Calculated properties

Task: estimate the r²SCAN result for chalcopyrite MgSiP$_{2}$ (space group I$\bar{4}$2d, tetragonal).
Answer: modulus of elasticity in shear 38 GPa and elastic modulus 98 GPa

Q: What does r²SCAN give for RbLiCdO2 (space group C2/m)?
A: The modulus of elasticity in shear is 15 GPa and the elastic modulus is 42 GPa.

Task: estimate the r²SCAN result for ZnCo3B2 (space group C2/m, No. 12).
Answer: modulus of elasticity in shear 107 GPa and elastic modulus 275 GPa

Task: estimate the r²SCAN result for Hf$_{2}$NbAl (space group Cmcm, orthorhombic).
Answer: modulus of elasticity in shear 52 GPa and elastic modulus 137 GPa

Task: estimate the r²SCAN result for TcFe$_{3}$Si$_{8}$ (space group P4/mmm, tetragonal).
Answer: modulus of elasticity in shear 118 GPa and elastic modulus 288 GPa

Q: What does r²SCAN give for Mn$_{3}$Ni (space group P6$_{3}$/mmc, hexagonal)?
A: The modulus of elasticity in shear is 65 GPa and the elastic modulus is 164 GPa.

Q: What does r2SCAN+rVV10 give for Rb$_{2}$SiAs$_{2}$ (space group Ibam, orthorhombic)?
A: The modulus of elasticity in shear is 9 GPa and the elastic modulus is 25 GPa.

Q: What does r²SCAN give for Na4Al3Si3O12(OCN) (space group Ccc2)?
A: The modulus of elasticity in shear is 30 GPa and the elastic modulus is 78 GPa.

Q: What does r²SCAN give for paramelaconite (Cu$_{4}$O$_{3}$)?
A: The modulus of elasticity in shear is 23 GPa and the elastic modulus is 66 GPa.

Q: What does r²SCAN give for La$_{3}$Th$_{3}$Si$_{4}$ (space group Amm2, orthorhombic)?
A: The modulus of elasticity in shear is 42 GPa and the elastic modulus is 107 GPa.

Q: What does r²SCAN give for fluorite CdF2 (space group Fm-3m)?
A: The modulus of elasticity in shear is 35 GPa and the elastic modulus is 94 GPa.
Experimentally, CdF2 (Fm-3m) has a shear modulus of 32.62 GPa (fluorite, 295 K, Hill average of single-crystal constants, ultrasonic pulse).

Q: What does r2SCAN+rVV10 give for As$_{2}$Cl (space group C2/m, monoclinic)?
A: The modulus of elasticity in shear is 12 GPa and the elastic modulus is 30 GPa.

Q: What does r²SCAN give for Hf$_{4}$BN$_{2}$ (space group Imma, orthorhombic)?
A: The modulus of elasticity in shear is 133 GPa and the elastic modulus is 327 GPa.

Task: estimate the r2SCAN+U result for Na$_{5}$Ni$_{9}$O$_{16}$ (space group P2/m, monoclinic).
Answer: modulus of elasticity in shear 76 GPa and elastic modulus 193 GPa

Task: estimate the r²SCAN result for ZrNiZn$_{4}$ (space group Pmma, orthorhombic).
Answer: modulus of elasticity in shear 49 GPa and elastic modulus 130 GPa

Q: What does r²SCAN give for SrCu$_{3}$Ru$_{4}$O$_{12}$ (space group Im$\bar{3}$, cubic)?
A: The modulus of elasticity in shear is 101 GPa and the elastic modulus is 266 GPa.

Task: estimate the r2SCAN+U result for La$_{4}$MgMo$_{2}$O$_{12}$ (space group P$\bar{1}$, triclinic).
Answer: modulus of elasticity in shear 73 GPa and elastic modulus 186 GPa

Q: What does r2SCAN+U give for CuNbO3 (space group C2/m)?
A: The modulus of elasticity in shear is 25 GPa and the elastic modulus is 65 GPa.

Task: estimate the r²SCAN result for Mn$_{5}$Al$_{2}$B$_{2}$ (space group Cmce, orthorhombic).
Answer: modulus of elasticity in shear 91 GPa and elastic modulus 219 GPa

Task: estimate the r2SCAN+U result for Cr$_{2}$SiO$_{4}$ (space group Fddd, orthorhombic).
Answer: modulus of elasticity in shear 67 GPa and elastic modulus 169 GPa

Q: What does r2SCAN+rVV10 give for CdZnTeS (space group R3m)?
A: The modulus of elasticity in shear is 20 GPa and the elastic modulus is 54 GPa.

Task: estimate the r²SCAN result for Sc$_{4}$BiS$_{2}$ (space group Cmcm, orthorhombic).
Answer: modulus of elasticity in shear 45 GPa and elastic modulus 115 GPa

Q: What does r²SCAN give for tetragonal Ca$_{3}$Mn$_{2}$O$_{7}$?
A: The modulus of elasticity in shear is 104 GPa and the elastic modulus is 261 GPa.

Task: estimate the r²SCAN result for Ga$_{2}$Ti$_{7}$O$_{6}$ (space group C2/m, monoclinic).
Answer: modulus of elasticity in shear 103 GPa and elastic modulus 259 GPa